DFT results

An O atom (bonded to 1 In and 3 Zn; 3.23 Å from the defect) at an O vacancy holding one H (charge -1; as H on metal; the missing O was bonded to 4 Zn; nearest metals Zn at 1.7 Å, Zn at 1.7 Å, Zn at 1.9 Å, Zn at 2.3 Å and Zn at 3.2 Å) in amorphous indium-zinc oxide (1:2 In:Zn) was studied in LAK on r²SCAN geometries (remark: such values missed their lab check; a learned potential made the glass; it may ionize in a larger cell; metals trap two of the electrons, and in HSE06 such forms are almost never as stable as charge +1), where its ¹⁷O quadrupolar coupling constant C_Q equals 3.32 MHz.
Within LAK on r²SCAN geometries, an O atom (bonded to 3 Ga; 2.73 Å from the defect) (the higher in coupling of 2 such) at an O vacancy with one H 2.9 Å away (charge -1; as H on metal; the missing O was bonded to 3 Ga; the metals nearest to the vacant site are Ga at 1.5 Å, Ga at 1.6 Å, Ga at 2.1 Å, Ga at 3.1 Å and Ga at 3.5 Å) in amorphous Ga-Zn oxide (Ga:Zn = 5:1) (remark: such values missed their lab check; a learned potential made the glass; metals trap two of the electrons) is found to have a ¹⁷O quadrupolar coupling constant C_Q of 5.43 MHz.
Within HSE06 on r²SCAN geometries, an O atom (bonded to 4 In; to 3 In without the defect; 3.28 Å from the defect) at an O vacancy (charge 0; the missing O was bonded to 4 In; nearest metals In at 1.8 Å, In at 2.1 Å, In at 2.2 Å, In at 2.8 Å and In at 3.5 Å) in amorphous phase of In-Ga-Zn-O with 4:1:1 cation stoichiometry (remark: such values missed their lab check; a learned potential made the glass; includes a lasting rearrangement of the glass) is found to have a ¹⁷O quadrupolar coupling constant C_Q of -2.32 MHz.
An O atom (bonded to 2 Ga and 2 Zn; to 2 Ga and 1 Zn without the defect; 2.56 Å from the defect) at an O vacancy holding one H (charge -1; as H on metal; the missing O was bonded to 2 Ga and 2 Zn; nearest metals Zn at 1.3 Å, Ga at 1.9 Å, Ga at 2.4 Å, Zn at 2.5 Å and Zn at 2.9 Å) in amorphous phase of In-Ga-Zn-O with 1:1:4 cation stoichiometry was studied in LAK on r²SCAN geometries (remark: such values missed their lab check; a learned potential made the glass; metals trap two of the electrons, and in HSE06 such forms are almost never as stable as charge +1), where its ¹⁷O quadrupolar coupling constant C_Q equals 3.75 MHz.
An O atom (bonded to 2 In and 1 Ga; 2.69 Å from the defect) at interstitial H (charge -1; as a hydroxyl; nearest metals Ga at 2.5 Å, In at 2.7 Å, Ga at 3.1 Å, In at 3.2 Å and Ga at 3.2 Å) in amorphous indium-gallium oxide (1:2 In:Ga) was studied in r2SCAN (remark: such values missed their lab check; a learned potential made the glass; the structure isn't a minimum in HSE06; metals trap two of the electrons, and in HSE06 such forms are almost never as stable as charge +1; includes a lasting rearrangement of the glass), where its ¹⁷O quadrupolar coupling constant C_Q equals 5.88 MHz and its quadrupole asymmetry parameter η equals 0.49.
Within LAK on r²SCAN geometries, an O atom (bonded to 3 In and 1 Zn; 3.50 Å from the defect) at an O vacancy with one H 2.4 Å away (charge -1; as H on metal; the missing O was bonded to 1 In and 3 Zn; the metals nearest to the vacant site are In at 1.7 Å, Zn at 1.8 Å, Zn at 2.0 Å, Zn at 2.3 Å and In at 3.3 Å) in amorphous indium-zinc oxide (1:3 In:Zn) (remark: such values missed their lab check; a learned potential made the glass; it may ionize in a larger cell; metals trap two of the electrons, and in HSE06 such forms are almost never as stable as charge +1) is found to have a ¹⁷O quadrupolar coupling constant C_Q of 3.74 MHz.
An O atom (bonded to 3 In and 1 Zn; 3.85 Å from the defect) at interstitial H (charge -1; as H on metal; nearest metals In at 1.7 Å, In at 2.0 Å, In at 3.1 Å, In at 3.5 Å and Ga at 3.7 Å) in amorphous phase of In-Ga-Zn-O with 10:1:1 cation stoichiometry was studied in r2SCAN (remark: such values missed their lab check; a learned potential made the glass; usually not the lowest form at this charge), where its ¹⁷O quadrupolar coupling constant C_Q equals 1.88 MHz and its quadrupole asymmetry parameter η equals 0.67.
An O atom (neighbours Ga at 1.84 Å (which has 4 O), Zn at 1.90 Å (3 O), Zn at 1.95 Å (4 O); 2.86 Å from the defect) at an O vacancy (charge 0; the missing O was bonded to 4 Zn; nearest metals Zn at 1.6 Å, Zn at 1.7 Å, Zn at 1.7 Å, Zn at 2.0 Å and Zn at 3.1 Å) in amorphous gallium-zinc oxide (1:5 Ga:Zn) was studied in HSE06 on r²SCAN geometries (remark: such values missed their lab check; a learned potential made the glass), where its ¹⁷O quadrupolar coupling constant C_Q equals 3.66 MHz and its quadrupole asymmetry parameter η equals 0.81.